TaMoSe4 (Pm) by optPBE-vdW (remark: doubtful: it includes the strain energy of another functional's geometry) → E_form -0.7 eV atom⁻¹